Calculations on inward hopping of N atoms at the RuAl(110) surface with Al/Ru termination (1.3 N atoms/nm², from its most stable site on the surface to that up to 2.15 Å deep) with r²SCAN+rVV10 + harmonic transition-state theory on rescaled rev-vdW-DF2 geometries and vibrations (remark: not checked against measurements; the slab may have a lower magnetic state) yield a log₁₀(k/s⁻¹) at 200 °C of -4.8, a log₁₀(k/s⁻¹) at 300 °C of -1.8 and a log₁₀(k/s⁻¹) at 400 °C of 0.4.